{"compound": "In4Ag3Ba", "space_group": "P4/mmm", "method": "r²SCAN", "lattice constant a [Å]": 4.697, "lattice constant c [Å]": 9.338}
{"compound": "CaGa4", "space_group": "C2/m", "method": "r²SCAN", "lattice constant a [Å]": 6.146, "lattice constant b [Å]": 6.080, "lattice constant c [Å]": 6.070, "density [g/cm³]": 5.340, "mean distance to the nearest neighbour [Å]": 2.655, "β of the conventional cell [°]": 119.0}
{"compound": "In5AuSc", "space_group": "P4/mmm", "system": "Al on the In site (Al_{In}) (11-fold site), 1/20 substitution", "method": "r²SCAN", "lattice constant a [Å]": 4.706, "lattice constant c [Å]": 7.320, "mean distance from the doped site to its 11 nearest neighbours [Å]": 3.091, "change in volume per atom [%]": -1.127}
{"compound": "VMo2WS8", "space_group": "P3m1", "system": "Sb on the S site (Sb_{S}) (site 4 of 8), 1/24 substitution", "method": "r2SCAN+D3(BJ)", "lattice constant a [Å]": 3.171, "lattice constant c [Å]": 24.92, "mean distance from the doped site to its 3 nearest neighbours [Å]": 2.787, "change in volume per atom [%]": 1.679}
{"compound": "Cu2ZnGeTe4", "space_group": "I-42m", "system": "Re substituting for Ge, 1 in 5", "method": "r²SCAN", "lattice constant a [Å]": 6.017, "lattice constant c [Å]": 11.98, "mean distance from the doped site to its 4 nearest neighbours [Å]": 2.560, "change in volume per atom [%]": -0.481}
{"compound": "Hg6SSe5", "space_group": "P1", "method": "r²SCAN", "lattice constant a [Å]": 4.335, "lattice constant b [Å]": 7.529, "lattice constant c [Å]": 11.49}
{"compound": "GaIn7Te3Se5", "space_group": "P3m1", "method": "r2SCAN+D3(BJ)", "lattice constant a [Å]": 4.103, "lattice constant c [Å]": 34.38}
{"compound": "C54 TiSi2", "system": "Pb on the Ti site (Pb_{Ti}), 1/12 substitution", "method": "r²SCAN", "lattice constant a [Å]": 4.788, "lattice constant b [Å]": 8.366, "lattice constant c [Å]": 8.676, "mean distance from the doped site to its 10 nearest neighbours [Å]": 2.919, "change in volume per atom [%]": 3.777}